At the ωB97X-D3(BJ) level, the product complex of the gas-phase abstraction Ru(dmbd)(CO)3 + O → Ru(CH3C(CH2)C(CH2)CH2)(CO)3 + OH (triplet; dmbd: 2,3-dimethylbutadiene) shows an entropy at 298 K and 1 bar relative to the separated reactants of -98.8 J/(mol K), a Ru-O distance (additional bond between the two reactants) of 2.02 Å, a Ru-O Mayer bond order (additional bond between the two reactants) of 0.82, a total Hirshfeld charge on the first reactant's atoms of 0.43 e and a net spin population on the first reactant's atoms of 1.93.
According to ωB97X-D3(BJ), the product-side complex in the gas-phase protolytic ligand exchange Ir(CH3O)F5 + CH3OH → Ir(CH3O)2F4 + HF (on the quartet potential energy surface) has an entropy at 298 K and 1 bar relative to the separated reactants of -145.8 J/(mol K), a total Hirshfeld charge on the first reactant's atoms of -0.28 e and a net spin population on the first reactant's atoms of 2.38.
According to ωB97X-D3(BJ), the reactant complex of the gas-phase oxidative addition Mo(C6H6)(CO)2 + CH3OH → MoH(C6H6)(CH3O)(CO)2 (singlet) has an entropy at 298 K and 1 bar relative to the separated reactants of -155.3 J/(mol K) and a total Hirshfeld charge on the first reactant's atoms of -0.18 e.
According to ωB97X-D3(BJ), the product complex of the gas-phase ligand exchange Cu(acac)2 + Al(CH3)3 → Cu(acac)(CH3) + Al(acac)(CH3)2 (doublet; acac: acetylacetonate) has an entropy at 298 K and 1 bar relative to the separated reactants of -181.8 J/(mol K), a O-Al distance (additional bond between the two reactants) of 2.11 Å, a O-Al Mayer bond order (additional bond between the two reactants) of 0.27, a total Hirshfeld charge on the first reactant's atoms of 0.34 e and a net spin population on the first reactant's atoms of 0.76.
According to ωB97X-D3(BJ), the product complex of the vapor-phase ligand redistribution Sn(CH3)Cl3 + Al(CH3)3 → Sn(CH3)2Cl2 + Al(CH3)2Cl (singlet state) has an entropy at 298 K and 1 bar relative to the separated reactants of -163.2 J/(mol K), a Cl-Al distance (additional bond between the two reactants) of 2.38 Å, a Cl-Al Mayer bond order (additional bond between the two reactants) of 0.50 and a total Hirshfeld charge on the first reactant's atoms of 0.00 e.
At the ωB97X-D3(BJ) level, the reactant complex of the gas-phase ligand exchange Ni(tmeda)Cl2 + SiH(CH3)3 → NiH(tmeda)Cl + SiCl(CH3)3 (triplet; tmeda: tetramethylethylenediamine) shows an entropy at 298 K and 1 bar relative to the separated reactants of -169.4 J/(mol K), a Ni-Si distance (additional bond between the two reactants) of 3.10 Å, a Ni-Si Mayer bond order (additional bond between the two reactants) of 0.12, a total Hirshfeld charge on the first reactant's atoms of -0.01 e and a net spin population on the first reactant's atoms of 1.94.
According to ωB97X-D3(BJ), the product complex of the vapor-phase ligand redistribution Hf(CH3)2F2 + Al(CH3)3 → Hf(CH3)3F + Al(CH3)2F (singlet state) has an entropy at 298 K and 1 bar relative to the separated reactants of -186.5 J/(mol K), a Hf-C distance (additional bond between the two reactants) of 2.74 Å, a Hf-C Mayer bond order (additional bond between the two reactants) of 0.23 and a total Hirshfeld charge on the first reactant's atoms of -0.10 e.
At the ωB97X-D3(BJ) level, the product complex of the gas-phase protolysis Ru(CH2CHCH2)2(cod) + CH3OH → Ru(CH2CHCH2)(CH3O)(cod) + CH3CHCH2 (singlet; cod: 1,5-cyclooctadiene) shows an entropy at 298 K and 1 bar relative to the separated reactants of -153.8 J/(mol K) and a total Hirshfeld charge on the first reactant's atoms of 0.29 e.
At the ωB97X-D3(BJ) level, the post-abstraction complex for WCl5 + GeH3 → WCl4 + GeH3Cl (gas phase) (S = 1) shows an entropy at 298 K and 1 bar relative to the separated reactants of -135.7 J/(mol K), a total Hirshfeld charge on the first reactant's atoms of -0.25 e and a net spin population on the first reactant's atoms of 1.99.
According to ωB97X-D3(BJ), an intermediate of the gas-phase ligand exchange Co(Me-amd)2 + BH3 → CoH(Me-amd) + BH2N(C(CH3)(NCH3))(CH3) (quartet, with both the old and the new bonds; Me-amd: N,N'-dimethylacetamidinate) has an entropy at 298 K and 1 bar relative to the separated reactants of -169.7 J/(mol K), a Co-B distance (additional bond between the two reactants) of 2.21 Å, a Co-B Mayer bond order (additional bond between the two reactants) of 0.37, a Co-H distance (additional bond between the two reactants) of 1.85 Å, a Co-H Mayer bond order (additional bond between the two reactants) of 0.28 and a total Hirshfeld charge on the first reactant's atoms of 0.22 e.
At the ωB97X-D3(BJ) level, the encounter complex in the gas-phase protolytic reaction of W(NH2)3F3 with NH3 yielding W(NH2)4F2 and HF (singlet state) shows an entropy at 298 K and 1 bar relative to the separated reactants of -142.8 J/(mol K) and a total Hirshfeld charge on the first reactant's atoms of -0.24 e.
According to ωB97X-D3(BJ), the product complex of the vapor-phase ligand redistribution SiH2F2 + AlH3 → SiH3F + AlH2F (singlet state) has an entropy at 298 K and 1 bar relative to the separated reactants of -131.6 J/(mol K), a F-Al distance (additional bond between the two reactants) of 1.99 Å, a F-Al Mayer bond order (additional bond between the two reactants) of 0.34 and a total Hirshfeld charge on the first reactant's atoms of -0.05 e.
At the ωB97X-D3(BJ) level, the product complex of the gas-phase abstraction WH2Cp2 + F → WHCp2 + HF (in the doublet electronic state) shows an entropy at 298 K and 1 bar relative to the separated reactants of -96.1 J/(mol K), a total Hirshfeld charge on the first reactant's atoms of 0.26 e and a net spin population on the first reactant's atoms of 1.00.
At the ωB97X-D3(BJ) level, the reactant complex of the gas-phase abstraction Pt(CH3)3Cp + F → Pt(CH2)(CH3)2Cp + HF (in the doublet electronic state) shows an entropy at 298 K and 1 bar relative to the separated reactants of -117.9 J/(mol K), a Pt-F distance (additional bond between the two reactants) of 2.03 Å, a Pt-F Mayer bond order (additional bond between the two reactants) of 0.53, a total Hirshfeld charge on the first reactant's atoms of 0.43 e and a net spin population on the first reactant's atoms of 1.00.
According to ωB97X-D3(BJ), the reactant adduct in the vapor-phase ligand-exchange step Co(CH2CHCH2)(CO)3 + Al(CH3)3 → Co(CH3)(CO)3 + Al(CH2CHCH2)(CH3)2 (singlet state) has an entropy at 298 K and 1 bar relative to the separated reactants of -189.2 J/(mol K), a Co-Al distance (additional bond between the two reactants) of 2.90 Å, a Co-Al Mayer bond order (additional bond between the two reactants) of 0.19 and a total Hirshfeld charge on the first reactant's atoms of 0.26 e.
At the ωB97X-D3(BJ) level, the pre-reactive complex of the abstraction RuCl2(CO)3 + SiCl3 → RuCl(CO)3 + SiCl4 in the gas phase (in the doublet electronic state) shows an entropy at 298 K and 1 bar relative to the separated reactants of -179.0 J/(mol K), a Ru-Si distance (additional bond between the two reactants) of 2.39 Å, a Ru-Si Mayer bond order (additional bond between the two reactants) of 0.88, a total Hirshfeld charge on the first reactant's atoms of 0.12 e and a net spin population on the first reactant's atoms of 0.92.
According to ωB97X-D3(BJ), the product complex of the vapor-phase ligand redistribution GaF3 + Ga(CH3)3 → Ga(CH3)F2 + Ga(CH3)2F (singlet state) has an entropy at 298 K and 1 bar relative to the separated reactants of -164.8 J/(mol K), a F-Ga distance (additional bond between the two reactants) of 1.99 Å, a F-Ga Mayer bond order (additional bond between the two reactants) of 0.43 and a total Hirshfeld charge on the first reactant's atoms of -0.20 e.
At the ωB97X-D3(BJ) level, an intermediate of the gas-phase ligand exchange Zr(N(CH3)2)4 + SiH2Cl2 → Zr(N(CH3)2)3Cl + SiH2ClN(CH3)2 (singlet state, old and new bonds both present) shows an entropy at 298 K and 1 bar relative to the separated reactants of -201.6 J/(mol K) and a total Hirshfeld charge on the first reactant's atoms of 0.19 e.
According to ωB97X-D3(BJ), the product complex of the gas-phase ligand exchange TaH(CH3)3Cl + AlH3 → TaH2(CH3)3 + AlH2Cl (singlet) has an entropy at 298 K and 1 bar relative to the separated reactants of -153.2 J/(mol K), a Ta-Al distance (additional bond between the two reactants) of 2.70 Å, a Ta-Al Mayer bond order (additional bond between the two reactants) of 0.59, a Ta-H distance (additional bond between the two reactants) of 1.88 Å, a Ta-H Mayer bond order (additional bond between the two reactants) of 0.53 and a H-Al distance (additional bond between the two reactants) of 1.72 Å.
At the ωB97X-D3(BJ) level, the encounter complex in the gas-phase protolytic reaction of Ta(CH3)3Cl2 with PH3 yielding Ta(CH3)3(PH2)Cl and HCl (singlet state) shows an entropy at 298 K and 1 bar relative to the separated reactants of -158.2 J/(mol K) and a total Hirshfeld charge on the first reactant's atoms of -0.23 e.
At the ωB97X-D3(BJ) level, the product complex of the gas-phase ligand exchange Cu(dmap)2 + AlCl3 → Cu(dmap)Cl + Al(dmap)Cl2 (doublet; dmap: 1-dimethylamino-2-propoxide) shows an entropy at 298 K and 1 bar relative to the separated reactants of -196.6 J/(mol K), a O-Al distance (additional bond between the two reactants) of 1.86 Å, a O-Al Mayer bond order (additional bond between the two reactants) of 0.61, a total Hirshfeld charge on the first reactant's atoms of 0.60 e and a net spin population on the first reactant's atoms of 0.91.
According to ωB97X-D3(BJ), the reactant complex of the gas-phase oxidative addition Cu(acac) + CH3OH → CuH(CH3O)(acac) (singlet; acac: acetylacetonate) has an entropy at 298 K and 1 bar relative to the separated reactants of -141.5 J/(mol K) and a total Hirshfeld charge on the first reactant's atoms of -0.14 e.
At the ωB97X-D3(BJ) level, the reactant complex of the gas-phase abstraction MoH2(EtCp)2 + O → MoH(EtCp)2 + OH (S = 1) shows an entropy at 298 K and 1 bar relative to the separated reactants of -111.0 J/(mol K), a Mo-O distance (additional bond between the two reactants) of 1.89 Å, a Mo-O Mayer bond order (additional bond between the two reactants) of 1.20, a total Hirshfeld charge on the first reactant's atoms of 0.34 e and a net spin population on the first reactant's atoms of 1.13.